Q: What does r2SCAN give for Ge1 Nb1 O1 in No. 5?
A: The theoretical density is 7.16 g/cm³, the energy relative to competing phases is 121 meV/atom, the cohesive energy is 5.82 eV atom⁻¹ and the total DOS at the Fermi energy is 0.32 per eV per atom.

Task: estimate the r2SCAN result for Al1 Ga3 O6 in No. 2.
Answer: theoretical density 5.42 g/cm³ and cohesive energy 5.31 eV atom⁻¹

Task: estimate the r2SCAN result for Ba1 Ge2 N5 Nb1 in No. 33.
Answer: theoretical density 5.34 g/cm³, energy relative to competing phases 10 meV/atom and cohesive energy 5.17 eV atom⁻¹

Task: estimate the r2SCAN result for Co1 Ge2 Ni2 in No. 57.
Answer: theoretical density 8.67 g/cm³, energy relative to competing phases 58 meV/atom, cohesive energy 4.51 eV atom⁻¹ and total DOS at the Fermi energy 0.57 per eV per atom

Q: What does r2SCAN give for Hf2 Pd1 in No. 139 (no spin)?
A: The theoretical density is 13.31 g/cm³, the cohesive energy is 6.12 eV atom⁻¹ and the total DOS at the Fermi energy is 0.574 per eV per atom.

Task: estimate the r2SCAN+rVV10 result for As3 Sb1 Th3 in No. 129.
Answer: theoretical density 9.20 g/cm³, energy relative to competing phases 39 meV/atom, cohesive energy 5.82 eV atom⁻¹ and total DOS at the Fermi energy 0.44 per eV per atom

Task: estimate the r2SCAN result for Au1 F6 Hf1 In1 in No. 4.
Answer: theoretical density 7.83 g/cm³, energy relative to competing phases 57 meV/atom, cohesive energy 5.00 eV atom⁻¹ and total DOS at the Fermi energy 0.04 per eV per atom

Q: What does r2SCAN give for Ba1 N2 in No. 139?
A: The theoretical density is 4.90 g/cm³, the cohesive energy is 4.55 eV atom⁻¹ and the total DOS at the Fermi energy is 0.086 per eV per atom.

Task: estimate the r2SCAN result for Ir4B in P21/m.
Answer: theoretical density 19.72 g/cm³, energy relative to competing phases 56 meV/atom, cohesive energy 7.00 eV atom⁻¹ and total DOS at the Fermi energy 0.56 per eV per atom

Q: What does r2SCAN give for B1 Ga1 O5 Si1 in No. 14?
A: The theoretical density is 3.53 g/cm³, the energy relative to competing phases is 101 meV/atom and the cohesive energy is 5.98 eV atom⁻¹.

Q: What does r2SCAN give for Al2 Si2 Sr1 in No. 164?
A: The theoretical density is 2.91 g/cm³, the energy relative to competing phases is -63 meV/atom, the cohesive energy is 4.02 eV atom⁻¹ and the total DOS at the Fermi energy is 0.08 per eV per atom.

Q: What does r2SCAN+rVV10 give for TaNb2Se5 in P21/m?
A: The theoretical density is 7.44 g/cm³, the energy relative to competing phases is -6 meV/atom, the cohesive energy is 5.44 eV atom⁻¹ and the total DOS at the Fermi energy is 0.37 per eV per atom.

Q: What does r2SCAN give for Cr1 La1 O6 Ru1 Sr1 in No. 13?
A: The theoretical density is 6.61 g/cm³ and the cohesive energy is 5.86 eV atom⁻¹.

Task: estimate the r2SCAN result for Hg15Ni13O28 in P-3.
Answer: theoretical density 9.60 g/cm³, energy relative to competing phases 27 meV/atom and cohesive energy 3.36 eV atom⁻¹

Q: What does r2SCAN+rVV10 give for As5 Cd1 Cu1 Si3 in No. 43?
A: The theoretical density is 4.87 g/cm³, the energy relative to competing phases is 24 meV/atom and the cohesive energy is 3.63 eV atom⁻¹.

Q: What does r2SCAN give for Mo2 N6 W1 in No. 155?
A: The theoretical density is 8.96 g/cm³, the energy relative to competing phases is 81 meV/atom and the cohesive energy is 5.72 eV atom⁻¹.